FePO4 in I-4, #82
functional: r²SCAN+U shifted to the HSE06 gap
onset of direct absorption at 1 per μm: 4.52 eV
calculated onset above band gap: 0.04 eV
onset of direct absorption at 10 per μm: 4.55 eV
direct absorption at 589 nm: 0.00 per μm
efficiency of an ideal solar cell 0.5 μm thick by direct absorption: 0.0 %

Co4Ni15Ga in P4/mmm
functional: r²SCAN
states at the Fermi level: 0.93 per eV per atom

Y6GeSb2Se3 in C2/m, #12
functional: r²SCAN+rVV10
field gradient Vzz (Ge): 1.11 ×10²¹ V/m²
field gradient's asymmetry (Ge): 0.34
quadrupole coupling size (Ge): 5.28 MHz
highest NQR line (Ge): 0.871 MHz
field gradient Vzz (Sb): 2.14 ×10²¹ V/m²
field gradient's asymmetry (Sb): 0.25

PtIr5W2 in Amm2, #38
functional: r²SCAN
states at Fermi level with spin-orbit coupling: 0.63 per eV per atom
cohesive energy with spin-orbit coupling: 6.83 eV/atom

AlTlP2S7 in C2, #5
functional: r²SCAN shifted to the HSE06 gap
refractive index at 589 nm (nearly perpendicular to the ab plane): 2.35
refractive index at 589 nm (along b): 2.42
refractive index at 589 nm (at 5° from a): 2.51

In5Ga2 in P-1
functional: r²SCAN
states at the Fermi level: 0.38 per eV per atom

BiLiO3 in Pccn, #56
functional: r²SCAN
shear modulus: 56.7 GPa
Young's modulus: 143 GPa
Poisson ratio: 0.26
density: 7.46 g/cm³
hydrostatic bulk modulus: 96.8 GPa
universal anisotropy index: 0.63

Au2AgBa4 in Pnma, #62
functional: r²SCAN
states at the Fermi level: 0.59 per eV per atom

CsTi3O19P5 in Cm, #8
functional: r²SCAN
field gradient Vzz (Cs): -7.09 ×10²¹ V/m²
field gradient's asymmetry (Cs): 0.53
quadrupole coupling size (Cs): 0.588 MHz
highest NQR line (Cs): 0.122 MHz

SrLaIn2 in Pmmm
functional: r²SCAN
electrons per atom (filled shells, La 5d): 2.2
band centre from the Fermi level (filled shells, La 5d): -1.75 eV
electrons per atom (filled shells, La 4f): 0.1
band centre from the Fermi level (filled shells, La 4f): -0.92 eV
electrons per atom (filled shells, In 5s): 1.3
band centre from the Fermi level (filled shells, In 5s): -5.15 eV

Tl2TcBr2Cl4 in I4/mmm
functional: r²SCAN+rVV10
hole mass (in the ab plane): 1.5 m_e
hole mass (along c): 19 m_e

Cd2TeS in P-4m2, #115
functional: r²SCAN+rVV10 shifted to the HSE06 gap
calculated onset above band gap: 0.05 eV
onset of direct absorption at 10 per μm: 3.08 eV
direct absorption at 589 nm: 5.1 per μm
efficiency of an ideal solar cell 0.5 μm thick by direct absorption: 30.7 %

La4N2Te2Se in C2/m
functional: r²SCAN+rVV10
field gradient Vzz (N): -1.45 ×10²¹ V/m²
field gradient's asymmetry (N): 0.29
quadrupole coupling size (N): 0.717 MHz
highest NQR line (N): 0.589 MHz
field gradient Vzz (Te): -1.14 ×10²¹ V/m²
field gradient's asymmetry (Te): 0.20

Ni3Li2AsO8 in R-3, #148
functional: r²SCAN+U
electron density of states mass: 9.1 m_e
effective density of conduction states at 300 K: 6.9e+20 per cm³
distance to the next conduction band of its spin: 0.01 eV
distance to the conduction bottom of the other spin: 1.38 eV
hole mass: 2.1 m_e
hole density of states mass: 2.5 m_e

SnPd2SrSi in P4/nmm, #129
functional: r²SCAN
states at Fermi level with spin-orbit coupling: 0.47 per eV per atom

C28H29NO5 in P1, #1
functional: HSE
calculated least direct gap: 4.35 eV
calculated band gap with spin-orbit coupling: 4.28 eV

Ru7Sc4Ge6 in Im-3m, #229
functional: r²SCAN
states at the Fermi level: 0.67 per eV per atom

CaH6S4O16 in P-1, #2
functional: r²SCAN+rVV10
field gradient Vzz (Ca): 1.81 ×10²¹ V/m²
field gradient's asymmetry (Ca): 0.03
quadrupole coupling size (Ca): 1.79 MHz
highest NQR line (Ca): 0.382 MHz

C9H13CuN4S4 in P-1, #2
functional: r²SCAN+rVV10
nearest neighbours (C–H): 1.08 Å
nearest neighbours (C–N): 1.29 Å
nearest neighbours (C–S): 1.73 Å
nearest neighbours (Cu–N): 1.89 Å

CuLuO2 in R-3m, #166
functional: r²SCAN
hole mass (in the ab plane): 2.0 m_e
hole mass (along c): 6.8 m_e

TlKCs2Cl6 in Fm-3m, #225
functional: r²SCAN+rVV10
mean Bader basin volume (Cs): 41.9 Å³
mean Bader basin volume (K): 18.6 Å³
mean Bader basin volume (Tl): 17.0 Å³
mean Bader basin volume (Cl): 35.0 Å³

YNiPdSn in F-43m, 119Sn Mössbauer spectrum
functional: r²SCAN
isomer shift against CaSnO3 or SnO2 (Sn): 1.50 mm/s
quadrupole splitting (Sn): 0.00 mm/s

Ni3CaGe2 in P6/mmm, #191
functional: r²SCAN
interband ε2 (0.5 eV): 54
interband ε2 (0.75 eV): 34
interband ε2 (1 eV): 33
interband ε2 (1.25 eV): 22
interband ε2 (1.5 eV): 13
interband ε2 (2 eV): 11

PbK in I41/acd, #142
functional: r²SCAN+SOC
r2SCAN gap with the coupling: 0.69 eV